Simulation summary

With DFT-HSE06, we obtain for TaAlSi [P3212] an electronic density of states near the Fermi level (within about 0.2 eV) of 0.314 states/eV per atom.